* Cr$_2$Tl (space group I4/mmm): PBEsol DOS within ~0.2 eV of E$_F$ 0.925 states/eV per atom, average v$_F$ 2.970 10⁵ m/s
* SrCu2As2 (space group P-3m1), -2.4% biaxial strain in the (0001) plane: optB88-vdW DOS within ~0.2 eV of E$_F$ 0.552 states/eV per atom
* CoAg2Cu (space group R3m): TPSS DOS within ~0.2 eV of E$_F$ 0.610 states/eV per atom, average v$_F$ 4.707 10⁵ m/s, spin polarization near the Fermi level -52.05 %, largest on-site spin moment 1.820 Bohr magnetons
* LaTi2SbO6 (space group Cm): r2SCAN DOS within ~0.2 eV of E$_F$ 0.109 states/eV per atom